Q: What does r2SCAN+rVV10 give for FrDyCdSe3 in Cmcm?
A: The conduction-band effective mass along c is 0.25 m0, the me*[100] is 0.26 m0 and the me* along b is 0.30 m0.